Calculated properties

According to rev-vdW-DF2, the band of the antisymmetric deformation of CH3 bonded to Si (6 modes per cell) at the reacting site before the step O-H* + HfCl4 → O-HfCl3* + HCl on α-cristobalite SiO2(101) with 2.4 OSiMe3 and 2.4 OH per nm² (1.6 nm² cell) (remark: such values missed their lab check in r2SCAN+rVV10; one of several forms of this termination) has an intensity-weighted mean harmonic frequency of 1408 1/cm.